First-principles data

Formula; Symmetry; Case; Functional; Remark; Result
monoclinic zirconium(IV) oxide; P21/c, monoclinic; defect pair of Y incorporated on the Zr sublattice and interstitial H (Y_{Zr}–H_{i}), charge +1, spin 1/2, about C1 symmetry; PBEsol on HSE06 geometries; a lower, rearranged state exists; "net spin on all the H atoms 0.00 electrons; net spin on all the O atoms 1.03 electrons; net spin on all the Y atoms 0.01 electrons; net spin on all the Zr atoms -0.03 electrons"
HfO2; Pca21; Mg on Hf's site next to interstitial H, charge 0, spin 1/2, about C1 symmetry; DD-PBE0 on HSE06 geometries; "this charge is never the stable one; the electron may be partly the host's own"; "net spin on all the H atoms 0.00 electrons; net spin on all the Hf atoms -0.02 electrons; net spin on all the Mg atoms -0.01 electrons; net spin on all the O atoms 1.03 electrons"